First-principles data

With DFT-r2SCAN, we obtain for LaYCuAg [P4mm] a plasma energy of 4.56 eV, an rms Fermi velocity ⟨v_F²⟩^(1/2) of 5.17 ×10⁵ m/s, a resistivity–mean free path product (ρλ) of 12.8 ×10⁻¹⁶ Ω m², a min. plasma freq. of 3.80 eV, an ωp,max of 4.89 eV and a ρλ along the most favorable axis of 11.2 ×10⁻¹⁶ Ω m².

Calculations on Sr₂PdIn₆ [P3̄m1] with DFT-r2SCAN yield an orbital-resolved DOS at EF for Sr 4d (eV⁻¹ per Sr atom) of 0.48, an orbital-resolved DOS at EF for Pd 4d (eV⁻¹ per Pd atom) of 0.29, an orbital-resolved DOS at EF for In 5s (eV⁻¹ per In atom) of 0.081 and an orbital-resolved DOS at EF for In 5p (eV⁻¹ per In atom) of 0.39.